Compound & System & Method & Remark & Result \\
\hline
amorphous Si$_{3}$N$_{4}$ with 4.3×10¹⁴ cm⁻² NH$_{2}$ and 4.3×10¹⁴ cm⁻² NH & reaction N-H* + Ti(NMe2)4 → N-Ti(NMe2)3* + HNMe2 (Ti(NMe2)4 = tetrakis(dimethylamido)titanium) at a full inhibitor layer of acetic acid (bound by AcOH + NH2* → C2H3O2* + NH3; 4.3 per nm²), 1.16 nm² surface unit cell, gas-phase pressure of 10 Pa & transition-state theory on ωB97M-V//r²SCAN+rVV10 & not checked against measurements; its edge-sharing tetrahedra may be unusually reactive; one patch of a glass that a learned potential made; the slab has a lower form; with estimated vibrations & log10 of the net rate per site in s⁻¹ at 150 °C, for this reaction in the absence of competing ones -12.9; log10 of the net rate per site in s⁻¹ at 250 °C, for this reaction in the absence of competing ones -11.3; log10 of the net rate per site in s⁻¹ at 350 °C, for this reaction in the absence of competing ones -10.2 \\
amorphous SiO2 with 4.1 OH per nm² & reaction O-H* + Ru(EtCp)(NC4H4) → O-Ru(EtCp)* + pyrrole (Ru(EtCp)(NC4H4) = (ethylcyclopentadienyl)(pyrrolyl)ruthenium) at a full inhibitor layer of bis(dimethylamino)dimethylsilane (bound by SiMe2(NMe2)2 + H* → SiC4H12N* + C2H7N; 2.1 per nm²), 1.45 nm² cell, gas at 10 Pa & transition-state theory on optB88-vdW//r²SCAN+rVV10 & not checked against measurements; no saddle was found; one patch of a glass that a learned potential made; the products lie above the transition state; the slab has a lower form; with estimated vibrations & log10 of the net rate per site in s⁻¹ at 150 °C, for this reaction in the absence of competing ones -8.1; log10 of the net rate per site in s⁻¹ at 250 °C, for this reaction in the absence of competing ones -5.8; log10 of the net rate per site in s⁻¹ at 350 °C, for this reaction in the absence of competing ones -4.3 \\
clean Ru(0001) surface & reaction APTES → Si(OEt)2(C3H8N)* + OEt* (APTES = (3-aminopropyl)triethoxysilane), 1.01 nm² surface unit cell, gas-phase pressure of 10 Pa & transition-state theory on rev-vdW-DF2//r²SCAN+rVV10 & this method missed its lab check on sticking probabilities; crowded by its periodic images; the product can fall back, so it assumes a further step that takes 1 s & log10 of the net rate per site in s⁻¹ at 150 °C, for this reaction in the absence of competing ones 4.2; log10 of the net rate per site in s⁻¹ at 250 °C, for this reaction in the absence of competing ones 4.0; log10 of the net rate per site in s⁻¹ at 350 °C, for this reaction in the absence of competing ones 3.6; log10 of the net rate per site in s⁻¹ at 450 °C, for this reaction in the absence of competing ones 1.7 \\
clean W(110) surface & reaction [C3H7O]* + HfCl4 → Cl* + [C3H7O]HfCl3 at a full inhibitor layer of isopropanol (bound by iPrOH → C3H7O* + ½ H2; 4.0 per nm²), 1.48 nm² surface unit cell, gas-phase pressure of 10 Pa & transition-state theory on r²SCAN+rVV10 & not checked against measurements; a higher saddle may lie on the way; an unconfirmed saddle; the separated products may be too high; with estimated vibrations & log10 of the net rate per site in s⁻¹ at 150 °C, for this reaction in the absence of competing ones -12.4; log10 of the net rate per site in s⁻¹ at 250 °C, for this reaction in the absence of competing ones -10.2; log10 of the net rate per site in s⁻¹ at 350 °C, for this reaction in the absence of competing ones -8.7 \\
amorphous HfO2 with 6.7 OH per nm² & reaction O-H* + EtI → O-C2H5* + HI (EtI = iodoethane), 1.19 nm² cell, gas at 10 Pa & transition-state theory on ωB97M-V//r²SCAN+rVV10 & r2SCAN+rVV10 missed its lab check on sticking probabilities; one patch of a glass that a learned potential made; the saddle may be that of another motion & log10 of the net rate per site in s⁻¹ at 150 °C, for this reaction in the absence of competing ones -5.3; log10 of the net rate per site in s⁻¹ at 250 °C, for this reaction in the absence of competing ones -4.3; log10 of the net rate per site in s⁻¹ at 350 °C, for this reaction in the absence of competing ones -3.7; log10 of the net rate per site in s⁻¹ at 450 °C, for this reaction in the absence of competing ones -3.1 \\
OH-terminated amorphous Al$_{2}$O$_{3}$ (7.2 OH nm⁻²) & reaction C6H5FN* + H* → FC6H4NH2 at a full inhibitor layer of FC6H4NH2 (bound by FC6H4NH2 + OH* → C6H5NF* + H2O; 3.6 per nm²), simulation cell cross-section 1.11 nm² & transition-state theory on ωB97M-V//r²SCAN+rVV10 & r2SCAN+rVV10 missed its lab check on layers' densities and losses; one patch of a glass that a learned potential made; the loss may only thin the layer; the slab has a lower form & log10 of the net rate per site in s⁻¹ at 150 °C, for this reaction in the absence of competing ones 2.8; log10 of the net rate per site in s⁻¹ at 250 °C, for this reaction in the absence of competing ones 5.3; log10 of the net rate per site in s⁻¹ at 350 °C, for this reaction in the absence of competing ones 6.6; log10 of the net rate per site in s⁻¹ at 450 °C, for this reaction in the absence of competing ones 7.4 \\
TiN (100), bare & reaction [C4H7O]* + Hf(NMe2)4 → NMe2* + [C4H7O]Hf(NMe2)3* (Hf(NMe2)4 = tetrakis(dimethylamido)hafnium) at a full inhibitor layer of butanal (bound by butanal → C4H7O* + ½ H2; 5.6 per nm²), less one molecule per cell,, 1.78 nm² surface unit cell, gas-phase pressure of 10 Pa & transition-state theory on r²SCAN+rVV10 & not checked against measurements; an unconfirmed saddle; the product can fall back, so it assumes a further step that takes 1 s; with estimated vibrations & log10 of the net rate per site in s⁻¹ at 150 °C, for this reaction in the absence of competing ones -26.3; log10 of the net rate per site in s⁻¹ at 250 °C, for this reaction in the absence of competing ones -25.4; log10 of the net rate per site in s⁻¹ at 350 °C, for this reaction in the absence of competing ones -24.7 \\
bare Cu(111) & reaction HfCpCl3 → Hf(C5H5)Cl2* + Cl* (HfCpCl3 = trichloro(cyclopentadienyl)hafnium) at a full inhibitor layer of butanethiol (bound by BuSH → C4H9S* + ½ H2; 6.1 per nm²), less one molecule per cell,, 1.48 nm² cell, gas at 10 Pa & transition-state theory on rev-vdW-DF2//r²SCAN+rVV10 & not checked against measurements; a product has no bond to the surface, and might desorb; the product can fall back, so it assumes a further step that takes 1 s; with estimated vibrations & log10 of the net rate per site in s⁻¹ at 150 °C, for this reaction in the absence of competing ones -30.2; log10 of the net rate per site in s⁻¹ at 250 °C, for this reaction in the absence of competing ones -25.1; log10 of the net rate per site in s⁻¹ at 350 °C, for this reaction in the absence of competing ones -23.1 \\